Relaxed structures from a DFT study of Au on Nb's site at the 1/2⟨111⟩ edge dislocation in Nb (Im-3m)

They can include metastable forms and reference structures, such as a clean host or a free molecule. Learned potentials proposed many of the starting structures, and made any amorphous part.

The defect in the perfect supercell (AuNb215), relaxed in PBEsol with the first 40 atoms held:
216
Lattice="22.6749 0 0 11.3375 20.8283 4.0084 0 0 8.0168" pbc="T T T"
Nb 14.172 0 0
Nb 15.117 0 2.672
Nb 15.117 9.257 2.672
Nb 9.448 13.886 2.672
Nb 12.282 13.886 2.672
Nb 15.117 13.886 2.672
Nb 17.951 13.886 2.672
Nb 14.172 2.314 4.008
Nb 14.172 6.943 4.008
Nb 14.172 11.571 4.008
Nb 22.675 16.2 4.008
Nb 25.509 16.2 4.008
Nb 28.344 16.2 4.008
Nb 13.227 0 5.345
Nb 13.227 9.257 5.345
Nb 10.393 13.886 5.345
Nb 13.227 13.886 5.345
Nb 16.061 13.886 5.345
Nb 18.896 13.886 5.345
Nb 24.565 18.514 5.345
Nb 27.399 18.514 5.345
Nb 12.282 11.571 6.681
Nb 15.117 11.571 6.681
Nb 20.785 16.2 6.681
Nb 23.62 16.2 6.681
Nb 26.454 16.2 6.681
Nb 29.288 16.2 6.681
Nb 14.172 9.257 8.017
Nb 11.338 13.886 8.017
Nb 14.172 13.886 8.017
Nb 17.006 13.886 8.017
Nb 25.509 18.514 8.017
Nb 13.227 11.571 9.353
Nb 16.061 11.571 9.353
Nb 21.73 16.2 9.353
Nb 24.565 16.2 9.353
Nb 27.399 16.2 9.353
Nb 30.233 16.2 9.353
Nb 23.62 18.514 10.689
Nb 26.454 18.514 10.689
Nb 5.66 0.015 0.004
Nb 8.5 0.005 0
Nb 11.336 0.001 0.001
Nb 4.709 2.331 1.33
Nb 7.541 2.318 1.338
Nb 10.388 2.312 1.34
Nb 13.229 2.314 1.337
Nb 16.062 2.315 1.333
Nb 18.895 2.316 1.336
Nb 21.736 2.318 1.334
Nb 7.542 6.936 1.336
Nb 10.387 6.944 1.341
Nb 13.227 6.943 1.338
Nb 18.896 6.944 1.336
Nb 24.553 6.972 1.349
Nb 1.876 2.282 1.351
Nb 23.629 4.628 2.632
Nb 3.78 0.014 2.664
Nb 9.444 0.003 2.674
Nb 12.278 0.001 2.673
Nb 17.955 0.002 2.67
Nb 20.787 0.003 2.672
Nb 3.792 4.628 2.717
Nb 6.611 4.629 2.662
Nb 9.446 4.627 2.677
Nb 12.281 4.628 2.674
Nb 15.117 4.629 2.672
Nb 17.956 4.63 2.675
Nb 20.801 4.628 2.665
Nb 26.454 9.245 2.664
Nb 6.622 9.261 2.675
Nb 9.445 9.254 2.675
Nb 12.277 9.255 2.672
Nb 17.954 9.257 2.67
Nb 20.787 9.255 2.672
Nb 23.614 9.273 2.682
Nb 23.619 13.883 2.673
Nb 29.288 13.885 2.672
Nb 2.834 2.321 4.01
Nb 5.653 2.325 4.009
Nb 8.497 2.317 4.01
Nb 11.337 2.315 4.01
Nb 17.007 2.316 4.006
Nb 19.846 2.319 4.006
Nb 22.69 2.325 4.008
Nb 5.654 6.933 4.007
Nb 8.498 6.938 4.01
Nb 11.336 6.941 4.011
Nb 17.007 6.942 4.007
Nb 19.846 6.94 4.007
Nb 22.69 6.932 4.008
Nb 25.509 6.937 4.005
Nb 8.504 11.572 4.008
Nb 11.338 11.571 4.009
Nb 17.005 11.572 4.007
Nb 19.84 11.574 4.006
Nb 22.676 11.568 4.008
Nb 25.508 11.569 4.007
Nb 28.341 11.566 4.007
Nb 11.338 16.201 4.01
Nb 14.172 16.201 4.009
Nb 17.005 16.202 4.008
Nb 19.839 16.204 4.011
Nb 31.179 16.202 4.008
Nb 7.557 0.003 5.345
Nb 10.39 0.001 5.347
Nb 16.066 0.002 5.345
Nb 18.898 0.003 5.342
Nb 10.388 4.627 5.341
Nb 13.227 4.629 5.344
Nb 16.062 4.629 5.343
Nb 18.898 4.63 5.34
Nb 24.551 4.63 5.298
Nb 7.557 9.254 5.344
Nb 10.389 9.255 5.347
Nb 16.065 9.256 5.344
Nb 18.899 9.255 5.343
Nb 21.722 9.262 5.336
Nb 27.405 9.273 5.331
Nb 7.557 13.886 5.345
Nb 21.73 13.887 5.346
Nb 24.564 13.886 5.345
Nb 27.399 13.883 5.341
Nb 10.391 18.516 5.343
Nb 13.226 18.517 5.344
Nb 16.06 18.518 5.344
Nb 18.893 18.518 5.345
Nb 21.728 18.516 5.345
Nb 30.232 18.514 5.344
Nb 1.889 0.013 5.352
Nb 4.713 4.628 5.383
Nb 7.542 4.629 5.352
Nb 21.732 4.629 5.354
Nb 24.564 9.243 5.352
Nb 3.79 2.286 6.666
Nb 6.607 2.316 6.681
Nb 9.448 2.314 6.681
Nb 12.283 2.314 6.682
Nb 15.116 2.314 6.679
Nb 17.957 2.313 6.676
Nb 20.801 2.321 6.68
Nb 23.631 2.332 6.687
Nb 6.608 6.939 6.682
Nb 9.449 6.942 6.68
Nb 12.282 6.942 6.683
Nb 15.115 6.943 6.679
Nb 17.956 6.945 6.676
Nb 20.802 6.94 6.678
Nb 23.634 6.927 6.686
Nb 26.467 6.975 6.664
Nb 6.615 11.569 6.682
Nb 9.449 11.572 6.681
Nb 17.953 11.57 6.681
Nb 20.788 11.568 6.68
Nb 23.622 11.568 6.681
Nb 26.455 11.569 6.68
Nb 9.449 16.199 6.68
Nb 12.283 16.203 6.684
Nb 15.117 16.2 6.68
Nb 17.952 16.199 6.679
Nb 12.276 20.812 6.694
Nb 17.959 20.824 6.689
Nb 0.006 0.013 8.016
Nb 2.834 0.009 8.015
Nb 17.009 0.001 8.016
Nb 19.844 0.005 8.017
Au 2.833 4.629 8.016
Nb 5.704 4.625 8.017
Nb 8.527 4.629 8.019
Nb 11.334 4.628 8.017
Nb 14.172 4.628 8.017
Nb 17.009 4.629 8.015
Nb 19.817 4.628 8.014
Nb 22.638 4.632 8.016
Nb 5.663 9.244 8.017
Nb 22.683 9.242 8.012
Nb 25.509 9.248 8.018
Nb 8.499 9.252 8.017
Nb 11.335 9.256 8.018
Nb 17.008 9.256 8.016
Nb 19.844 9.253 8.016
Nb 8.502 13.884 8.018
Nb 19.842 13.882 8.014
Nb 22.676 13.884 8.017
Nb 25.509 13.885 8.016
Nb 28.343 13.884 8.015
Nb 11.34 18.519 8.017
Nb 14.174 18.518 8.017
Nb 17.006 18.518 8.017
Nb 19.841 18.512 8.019
Nb 22.676 18.514 8.018
Nb 28.343 18.515 8.016
Nb 31.177 18.513 8.017
Nb 4.712 6.925 9.345
Nb 21.731 11.567 9.348
Nb 16.067 20.814 9.342
Nb 33.059 20.824 9.349
Nb 16.061 6.943 9.351
Nb 21.736 6.941 9.352
Nb 7.558 11.569 9.352
Nb 10.392 11.569 9.353
Nb 18.897 11.572 9.351
Nb 24.564 11.57 9.351
Nb 27.398 11.567 9.352
Nb 10.393 16.201 9.353
Nb 13.228 16.2 9.355
Nb 16.062 16.203 9.352
Nb 18.895 16.199 9.354
Nb 20.786 13.887 10.688
Nb 26.454 13.886 10.687
Nb 12.283 18.518 10.69
Nb 15.117 18.516 10.69
Nb 17.951 18.519 10.693
Nb 20.784 18.514 10.691
Nb 29.289 18.517 10.689
Nb 32.124 18.516 10.69
